Simulation summary

| compound | space group | functional | direction-averaged plasma frequency [eV] |
|---|---|---|---|
| RbKBi2O6 | P4/mmm, No. 123 | r2SCAN, from the Fermi surface | 2.50 |
| Ta5ZnGe2 | I4/mcm, No. 140 | r2SCAN, from the Fermi surface | 3.15 |
| Bi2In2Se5 | P-3m1, No. 164 | r2SCAN+rVV10, from the Fermi surface | 1.54 |
| YAu | Cmcm, No. 63 | r2SCAN, from the Fermi surface | 3.79 |
| BiScTe | P4/nmm, No. 129 | r2SCAN+rVV10, from the Fermi surface | 4.82 |
| Y2TiN3 | P6_3/mmc, No. 194 | r2SCAN, from the Fermi surface | 3.54 |
| Ti3Mo5Rh2 | P4/mmm, No. 123 | r2SCAN, from the Fermi surface | 3.83 |
| Ti10O13N3 | Cm, No. 8 | r2SCAN, from the Fermi surface | 2.55 |
| Lu2Co3Ga9 | Cmcm, No. 63 | r2SCAN, from the Fermi surface | 3.02 |
| Dy2Ni9Ga8 | R-3m, No. 166 | r2SCAN, from the Fermi surface | 3.05 |
| HgBi2 | P-3m1, No. 164 | r2SCAN+rVV10, from the Fermi surface | 4.71 |
| CaY4PtAu9 | I4mm | r2SCAN, from the Fermi surface | 4.26 |
| ordered Cu2Ga2.5Al0.5 | P-3m1, No. 164 | r2SCAN, from the Fermi surface | 7.21 |
| CoScI | F-43m, No. 216 | r2SCAN, from the Fermi surface | 3.72 |
| LiTi3O4 | C2/m | r2SCAN, from the Fermi surface | 1.94 |
| rock-salt ScBi | - | r2SCAN, from the Fermi surface | 2.49 |